DFT results

c-Si, tin on a lattice site paired with the hydrogen interstitial, charge 0, spin 1/2, about C3v symmetry, nucleus: Si with 4 Si at 2.34 to 2.36 Å and 1 H at 2.69 Å, 3.84 Å from the atom with the most spin, mean of 3 alike
functional: DD-PBE0 on HSE06 geometries
remark: this charge is never the stable one; sensitive to the k-mesh; rough, as it's sensitive to the k-mesh; the isotropic part lacks core polarization
isotropic ²⁹Si hyperfine parameter A_iso: -29.2 MHz
A_dip(²⁹Si) (A∥ = A_iso + 2A_dip): -4.15 MHz